Calculated properties

Crystal & Space group & Case & Functional & Result \\
\hline
orthorhombic InGaPAs & Pmm2, No. 25 & uniaxially strained by -1.2% along [001] & MN15 & calculated lowest direct bandgap 2.417 eV \\
tetragonal CaSc$_2$Ni$_3$ & P4/mmm, No. 123 & - & r2SCAN & density of electronic states g(E) within roughly 0.2 eV on either side of the Fermi level 0.660 states/eV per atom \\
LaCuS2 & P3m1 & - & optB88-vdW & wavenumber of the lowest-lying optical phonon at the Brillouin zone centre (negative if imaginary) 69.06 1/cm \\
monoclinic HgTl$_2$PbCl$_4$ & C2/m, No. 12 & under biaxial strain of -3% in the (100) plane & r2SCAN & wavenumber of the lowest-lying optical phonon at the Brillouin zone centre (negative if imaginary) 22.55 1/cm; average electronic part of the relative permittivity 4.690; directionally averaged long-wavelength refractive index 2.166 \\
hexagonal LaFBr$_2$ & P6$_3$/mmc, No. 194 & under uniaxial strain of +1.5% in the [11$\bar{2}$0] direction, other dimensions fixed & HSE06+D3 & mean nearest-neighbor separation 2.767 angstrom; shortest bond length from F to its first coordination sphere 2.427 angstrom; maximum distance from F to its first-shell neighbors 2.456 angstrom \\
RuCuAl2 & R3m & on the lattice of AgCuAl2 & r2SCAN & density of electronic states g(E) within roughly 0.2 eV on either side of the Fermi level 0.477 states/eV per atom; isotropically averaged Drude plasma energy 5.123 eV; ab-plane unscreened plasma frequency 4.081 eV; Drude plasma energy ħω_p along the c axis 6.740 eV; product of resistivity and electron mean free path, averaged over directions 13.05 10⁻¹⁶ Ω m²; basal-plane ρλ 17.08 10⁻¹⁶ Ω m² \\
tetragonal Fe$_2$Cu$_3$ & I4/mmm, No. 139 & - & AM05 & density of electronic states g(E) within roughly 0.2 eV on either side of the Fermi level 0.787 states/eV per atom; spin polarization near the Fermi level -57.81 %; maximum site-projected spin moment 2.589 μ_B \\
KCaBN2 & I-4m2 & - & PBEsol & calculated lowest direct bandgap 1.477 eV \\